Calculations on one impact of a neutral 50 eV Ar atom on (2×1)-reconstructed silicon (100) surface with one chlorine atom bonded to each dimer atom (incident along the normal, aimed at a point 0.1 Å from the highest atom, which is Cl, on a line that passes 0.10 Å from Cl 1.9 Å above the top and 0.67 Å from Si at the top, slab at 0 K, depths below the host's highest atom, negative above it) with r2SCAN molecular dynamics (remark: one trajectory, not a mean) yield a slab kinetic energy at 0.8 fs of 0.00 eV, a slab kinetic energy at 5 fs of 0.00 eV, a slab kinetic energy at 9.2 fs of 0.01 eV, a slab kinetic energy at 13.5 fs of 0.34 eV, a slab kinetic energy at 18.8 fs of 10.96 eV and a slab kinetic energy at 20.1 fs of 18.14 eV.

Calculations on one impact of a neutral 14.3 eV Xe atom on pristine platinum (111) surface (impact at 45° to the surface normal on a slab at 0 K, incoming line at perpendicular distances of 1.37 and 0.74 Å from two uppermost Pt atoms, depth positive below the highest host atom and negative above) with r2SCAN molecular dynamics (remark: one trajectory, not a mean) yield a slab kinetic energy at 337.4 fs of 2.63 eV.